DFT results

[rev-vdW-DF2] Rh(MeCp)(chd) adsorbed on Rh(111) precovered with 5.7 NH per nm², 1.57 nm² cell, chd: 1,3-cyclohexadiene: longest Rh-C bond length within the adsorbate = 2.32 Å, longest C-C bond length within the adsorbate = 1.54 Å